First-principles data

Formula & Case & Theory & Remark & Solute–vacancy binding energy for an adjacent Cu vacancy (positive = attraction) [eV] \\
\hline
substitutional gallium on an copper site in a-Cu50Zr50 & mean across local environments, one per site & r2SCAN & not checked against measurements; a learned potential made the glass; only 1 site gave a value; sites were chosen for an easy hop of the host's atom & 0.00 \\